rhombohedral LuGa(BO3)2 [R-3]; DFT-r2SCAN; mean Bader charge (Lu): 2.30 e; mean Bader charge (Ga): 2.08 e; mean Bader charge (B): 2.42 e; mean Bader charge (O): -1.54 e
triclinic C16H24CaN6O10S4 [P-1]; r2SCAN+rVV10; mean Bader charge (Ca): 1.68 e; mean Bader charge (C): 0.17 e; mean Bader charge (O): -1.36 e; mean Bader charge (N): -0.98 e; mean Bader charge (H): 0.36 e; mean Bader charge (S): 1.61 e
monoclinic Cs2La2US6 [C2/m]; r2SCAN+rVV10; mean Bader charge (Cs): 0.82 e; mean Bader charge (La): 1.92 e; mean Bader charge (U): 2.14 e; mean Bader charge (S): -1.27 e
V5Mn6Al [Immm]; DFT-r2SCAN; mean Bader charge (V): 0.59 e; mean Bader charge (Mn): -0.59 e; mean Bader charge (Al): 0.61 e